DFT results

Compound & Space group & Functional & Result & experiment \\
\hline
ZrNi$_{9}$Sb$_{2}$ & P4/mmm & r2SCAN & bulk modulus B 187 GPa & - \\
Ba2AgZrSe5 & Cmc21 & r2SCAN+rVV10 & density of states at the Fermi energy 0.38 per eV per atom & - \\
VF$_{4}$ & P2$_{1}$/c & r2SCAN+U+rVV10 & ⟨q$_{Bader}$⟩(V) 2.44 e; ⟨q$_{Bader}$⟩(F) -0.61 e & - \\
Rb$_{2}$AgCmBr$_{6}$ & Fm$\bar{3}$m & r2SCAN+rVV10 shifted to the HSE06 gap & long-wavelength refractive index 1.77; optical permittivity ε$_{opt}$ 3.13; index of refraction at 589 nm 1.80; Abbe number 36; direct optical absorption onset E$_{onset}$ at 1 μm⁻¹ 5.02 eV; calculated absorption threshold measured from the band-gap energy 0.98 eV & - \\
BaPd2InGa & P4/nmm & r2SCAN & atomic volume 23.1 Å³ per atom & - \\
Ca$_{2}$Cu$_{4}$GeSi$_{3}$ & P$\bar{4}$m2 & r2SCAN & formation energy from the elements -0.36 eV per atom & - \\
NiAuF5 & C2/c & r2SCAN+U shifted to the HSE06 gap & long-wavelength refractive index 1.77; optical permittivity ε$_{opt}$ 3.13; index of refraction at 589 nm 1.82; Δn(λ → ∞) 0.314; optical birefringence at 589 nm 0.368; Abbe number 17 & - \\
La$_{9}$Al$_{3}$N$_{2}$ & P$\bar{3}$m1 & r2SCAN & N 2p PDOS per atom integrated over occupied states 3.8; barycentre of the filled part of the N 2p band referenced to the Fermi energy -3.57 eV & - \\
AgTe$_{2}$ & Pnnm & r2SCAN+rVV10 & density of states at the Fermi energy 0.47 per eV per atom & - \\
PdSi & P4/nmm & r2SCAN & formation energy from the elements -0.45 eV per atom & PdSi (Pnma): formation enthalpy = -54 kJ/mol \\
MnNi$_{14}$Zn & Amm2 & r2SCAN & atomic volume 10.8 Å³ per atom & - \\
RbNaAt2 & R-3m & r2SCAN+rVV10 & hull distance 15 meV per atom; calculated density 5.07 g/cm^3; formation energy E$_{f}$ calculated with spin–orbit coupling (SOC) -1.259 eV per atom & - \\
Nb$_{12}$IrGa$_{3}$ & Pmmm & r2SCAN & plasma frequency 2.93 eV; r.m.s. Fermi speed 2.42 ×10⁵ m/s; product of resistivity and mean free path 15.1 ×10⁻¹⁶ Ω m²; lowest free-carrier plasma energy 2.63 eV; largest principal plasma frequency 3.29 eV; figure of merit ρλ along the optimal transport axis 13.0 ×10⁻¹⁶ Ω m² & - \\
MoCuAl$_{2}$ & Cmmm & r2SCAN & Cu quadrupolar coupling constant C$_{Q}$ (absolute value) 25.7 MHz; highest pure quadrupole resonance frequency of copper 12.9 MHz; V$_{zz}$(Al) -3.79 ×10²¹ V/m²; η of the EFG at Al 0.79; Al quadrupolar coupling constant C$_{Q}$ (absolute value) 13.4 MHz; highest pure quadrupole resonance frequency of aluminum 3.68 MHz & - \\
MoO$_{3}$Cl & P1 & r2SCAN+rVV10 shifted to the HSE06 gap & index of refraction at 589 nm for light polarized 43° from the c-axis 2.02; n (λ = 589 nm, E at 17° to a) 2.21; real part of the refractive index at 589 nm with the electric field 11° off the b axis 2.39 & - \\
CuInTi4Se8 & R3m & r2SCAN & elastic shear modulus 29.0 GPa; Young's modulus E 76.9 GPa; lateral contraction ratio ν 0.33; calculated density 5.34 g/cm^3; B 74.3 GPa; universal elastic anisotropy index 0.31 & - \\